PBEsol ΔSCF on r²SCAN+rVV10 geometries run on bare monoclinic HfO2(001), surface Hf atom (bonded to 6 O; 0.9 Å below the adsorbate-free surface's top heavy atom) beside reacted AlMe2(OiPr) (split into C4H10AlO (on Hf and O) and CH3 (on Hf)), coverage 0.95 per nm² (remark: its lab check passed, but had no case like this; the surface is metastable, as it has a lower form; other products may be lower; less sure for a transition metal in a compound) finished: core-level Hf 4f7/2 binding-energy shift (relative to the substrate's own line) = 0.10 eV